Simulation summary

compound, symmetry, system, experiment, functional, result
Ga2 P4 Sn1 Zn1, I-42m, -, -, HSE06 hybrid DFT, calculated band gap 2.10 eV
Nb3 Se2 Ti1(001), C2/m, slab: large, -, RPBE, ΔE_H (RPBE) -0.18 eV
Mn1 Ni37 O38, R-3, -, -, r2SCAN+U, G-modulus 106 GPa; Young's modulus 273 GPa
C2 Mo1 Ti1, R-3m, -, -, r2SCAN meta-GGA, ΔH_f -0.52 eV/atom
Cu1 Ga1 S1 Te1(20-1), Cc, -, -, r2SCAN+rVV10, γ_surf 0.56 J m-2
F31 Ge16 H1, P1, -, -, r2SCAN+D4, atomic volume 15.5 Å³ per atom
YZr3N4, Pm-3m, -, -, DFT-LDA, atomic volume 12.1 Å³ per atom
Ga6 K1 Pt1, P4/mmm, -, -, r2SCAN meta-GGA, bulk modulus B_0 65 GPa
As1 B4 P3(100), Pmn2₁, -, -, r2SCAN+rVV10, γ_surf 1.83 J m-2
S1 Se1 W1, Cm, -, -, "the study of doping limits (r2SCAN+rVV10, against HSE06's band edges)", p-type doping limit above the VBM -1.73 eV; n-type doping limit below the conduction band minimum -0.90 eV
Cr1 O6 Y2, P4₂/nnm, -, -, r2SCAN meta-GGA, atomic volume 13.5 Å³ per atom
Ge1 I2 Sr3, C2/m, -, -, r2SCAN meta-GGA, density ρ 4.19 g/cc; signed distance to the hull of all other phases (positive above) -8 meV/atom; cohesive energy 3.32 eV/atom
Sr3Al2O5F2, I4/mmm, -, -, HSE06 hybrid DFT, magnetic moment 0.00 μB per atom
Al3 Ga1 N4, Pmn2₁, chlorine in an interstitial position (Clᵢ), -, "r2SCAN, against HSE06's band edges", donor depth below E_c 1.88 eV; acceptor level above the VBM 3.45 eV; deepest defect level measured from the nearest band edge 1.88 eV
As2 Ir1 Ni1 Tb1(103), P4/nmm, nonmagnetic calculation, -, r2SCAN meta-GGA, γ_surf 1.04 J m-2
Ac1 La1 N2, Pna2₁, -, -, r2SCAN+rVV10, atomic volume 23.1 Å³ per atom
KLiO, P63/mmc, -, -, HSE06 hybrid DFT, calculated band gap 4.19 eV
2H-NbSe₂, P6₃/mmc, -, "band gap = 0 eV (2H, a metal, no gap)", HSE06 hybrid DFT, calculated band gap 0.00 eV
As4 Cl1 Cs3 O12 Ta2, P2₁/m, -, -, r2SCAN0, calculated E_g (direct) 5.50 eV; calculated band gap including spin-orbit coupling 5.39 eV; density ρ 4.92 g/cc; signed distance to the hull of all other phases (positive above) -5 meV/atom
PbLu6Bi9Te24, R3m, -, -, r2SCAN meta-GGA, magnetic moment 0.00 μB per atom
La2 Sn1, I4/mmm, -, -, r2SCAN+rVV10, density ρ 7.00 g/cc; signed distance to the hull of all other phases (positive above) 42 meV/atom; cohesive energy 4.69 eV/atom; DOS(E_F) 0.47 per eV per atom
Ge7 Sn1, P-43m, -, -, r2SCAN meta-GGA, density ρ 5.35 g/cc; signed distance to the hull of all other phases (positive above) 35 meV/atom; cohesive energy 3.77 eV/atom; DOS(E_F) 0.01 per eV per atom
O7 Pb2 Ta2(001), C2, -, -, r2SCAN meta-GGA, γ_surf 0.31 J m-2
Ni1 Pd3(103), P4/nmm, -, -, r2SCAN meta-GGA, work function 4.95 eV